Task: estimate the HISS result for one added water molecule (whole or as two hydroxyls) in amorphous In-Ga-Zn oxide (In:Ga:Zn = 2:1:3) (mean over sites beside voids, Fermi level at the conduction band minimum, against water vapour) (remark: a learned potential made the glass; not checked against measurements, and a related check on crystals missed; without dispersion).
Answer: formation energy (charge 0, as two hydroxyls) -1.21 eV and formation energy (charge 0, as a whole molecule) -0.28 eV